## Zn4SeS3 (space group P-43m), interstitial Cr, an ordered alloy
HSE results
distance from the Cr atom to its nearest neighbour, Se (charge +2): 2.60 Å
distance from the Cr atom to its nearest neighbour, S (charge +1): 2.41 Å